monoclinic Ac$_3$NS$_3$ [No. 12] / HSE06 / calculated band gap: 2.65 eV
tetragonal KP$_2$Rh$_4$Zn$_2$ [No. 123] / r2SCAN / volume per atom: 17.1 Å³/atom
Be6B2O9 [C2] / r2SCAN / volume per atom: 6.9 Å³/atom
trigonal F$_6$LuNaPb [No. 143] / PBE0 / magnetization M: 0.00 Bohr magnetons per atom